Q: What does GAM give for PuPt (Cmcm)?
A: The density of states within about 0.4 eV of the Fermi level is 3.038 states/eV per atom, the spin polarisation near the Fermi level is 92.98 % and the largest spin moment on one atom is 5.524 μB.

Task: estimate the PET-OMat-S (machine-learned potential) result for a Ga-for-Zn substitution in MgCdZn2Te4 (Amm2) (1 in 8).
Answer: substitution energy 0.76 eV